Calculated properties

In$_{3}$SbS$_{3}$ (Cm, #8) by GGA-PBEsol → lowest ω$_{opt}$(Γ) (< 0 if imaginary) 15.98 cm⁻¹
SnB2TiO6 (R-3), -1.6% biaxial strain in the (11-20) plane by GGA-PBEsol → V/N 10.8 Å³ per atom